Hf2NbV5S12 in P1 was studied in DFT-r2SCAN, where its V/N equals 19.8 A^3/atom.
PdAuAgIn in I-4m2 (-3.6% biaxial strain in the (100) plane) was studied in DFT-PBEsol, where its lowest ω_opt(Γ) (< 0 if imaginary) equals 102.4 cm⁻¹.